{"compound": "rhombohedral SnGeSeTe", "space_group": "R3m, No. 160", "system": "-1.5% biaxial strain in the (0001) plane", "method": "MACE-MPA-0 (machine-learned potential)", "remark": "doubtful: it relaxed to a cell whose proportions differ from the given one's by over 8%", "volume per atom [Å3/atom]": 28}